Computed values

HSE06 ΔSCF on r2SCAN+rVV10 geometries run on bare Si(100) p(2×2) surface with tilted dimers, Si atom (in I2Si; bonded to 2 I, and to Si of the surface) of reacted SiI4 (split into I2Si (on Si) and 2 × I (on Si)), surface coverage 0.85 nm⁻² (remark: its lab check passed, but had no case like this; other products may be lower) finished: Si 2p3/2 core-electron binding energy (CEBE) from the adsorbate-free substrate's vacuum level on a scale anchored to one measured line = 105.90 eV, Si 2p3/2 core-level shift with respect to the substrate line = 1.61 eV